When ordered Ba₀.₅Sr₀.₅In (space group Pmm2) is calculated with r²SCAN, the field gradient Vzz (Ba) is 2.08 ×10²¹ V/m², the field gradient's asymmetry (Ba) is 0.37, the quadrupole coupling size (Ba) is 11.8 MHz, the highest NQR line (Ba) is 6.05 MHz, the field gradient Vzz (Sr) is -1.65 ×10²¹ V/m² and the field gradient's asymmetry (Sr) is 0.28.
When Ag3 Ca1 Cs4 F12 (space group Im-3m) is calculated with r²SCAN, the field gradient Vzz (Ca) is -1.80 ×10²¹ V/m², the field gradient's asymmetry (Ca) is 0.07, the quadrupole coupling size (Ca) is 1.78 MHz and the highest NQR line (Ca) is 0.381 MHz.
We ran r²SCAN on SrMn2Pt3 (space group P6/mmm) and found that its field gradient Vzz (Sr) is 1.08 ×10²¹ V/m², its field gradient's asymmetry (Sr) is 0.00, its quadrupole coupling size (Sr) is 7.99 MHz, its highest NQR line (Sr) is 1.33 MHz, its field gradient Vzz (Mn) is -7.23 ×10²¹ V/m² and its field gradient's asymmetry (Mn) is 0.00.
We ran r²SCAN+U on Ag1 Cu1 O4 P1 (space group I-4) and found that its field gradient Vzz (P) is 0.068 ×10²¹ V/m², its field gradient's asymmetry (P) is 0.37, its field gradient Vzz (O) is 8.66 ×10²¹ V/m², its field gradient's asymmetry (O) is 0.83, its quadrupole coupling size (O) is 5.36 MHz and its highest NQR line (O) is 1.46 MHz.
We ran r²SCAN+U+rVV10 on Ca3 Cl2 Fe2 O5 (space group I4/mmm) and found that its field gradient Vzz (Fe) is 6.80 ×10²¹ V/m², its field gradient's asymmetry (Fe) is 0.00, its field gradient Vzz (Cl) is 0.85 ×10²¹ V/m², its field gradient's asymmetry (Cl) is 0.00, its quadrupole coupling size (Cl) is 1.68 MHz and its highest NQR line (Cl) is 0.838 MHz.
We ran r²SCAN on Na1 S2 Sn1 (space group R-3m) and found that its field gradient Vzz (Na) is -0.39 ×10²¹ V/m², its field gradient's asymmetry (Na) is 0.00, its quadrupole coupling size (Na) is 0.980 MHz, its highest NQR line (Na) is 0.490 MHz, its field gradient Vzz (Sn) is 1.17 ×10²¹ V/m² and its field gradient's asymmetry (Sn) is 0.00.
When Au2 In1 Sb1 (space group P-6m2) is calculated with r²SCAN, the field gradient Vzz (In) is 6.10 ×10²¹ V/m², the field gradient's asymmetry (In) is 0.00, the quadrupole coupling size (In) is 114 MHz, the highest NQR line (In) is 19.0 MHz, the field gradient Vzz (Sb) is -3.80 ×10²¹ V/m² and the field gradient's asymmetry (Sb) is 0.00.
When Cl4 K2 Te1 (space group I4/mmm) is calculated with r²SCAN+rVV10, the field gradient Vzz (Cl) is 13.7 ×10²¹ V/m², the field gradient's asymmetry (Cl) is 0.29, the quadrupole coupling size (Cl) is 27.1 MHz and the highest NQR line (Cl) is 13.7 MHz.